Calculated properties

[r²SCAN] Pr3Pd2Ge3 in Cmcm (remark: 4f moments left out): net magnetization = 0.00 μB per atom
[r²SCAN] Pt2HfSi in Cmcm: net magnetization = 0.00 μB per atom